O–P bond scission in PO* to give O* and P* on Al-terminated γ-TiAl(110) | r2SCAN+rVV10//rev-vdW-DF2 (remark: not checked against measurements; the slab's lower magnetic state isn't used) | ΔE of reaction with adsorbates at infinite separation: -2.14 eV
N(CH$_{3}$)$_{3}$(ads) → CH$_{3}$N(CH$_{2}$)CH$_{3}$(ads) + H(ads) on the Mo(110) surface | optB88-vdW//rev-vdW-DF2 (remark: not checked against measurements) | ΔE of reaction with adsorbates at infinite separation: -0.63 eV
the reaction BN* → B* + N* on Al/Co-terminated CoAl(110) | RPBE//rev-vdW-DF2 (remark: not checked against measurements) | ΔE of reaction with adsorbates at infinite separation: 0.32 eV
dissociation of adsorbed PF$_{3}$ into adsorbed PF$_{2}$ and an adsorbed F atom on Ni-terminated δ-Ni$_{2}$Si(100) (axes b < a < c) | optB88-vdW//rev-vdW-DF2 (remark: not checked against measurements) | ΔE of reaction with adsorbates at infinite separation: -0.06 eV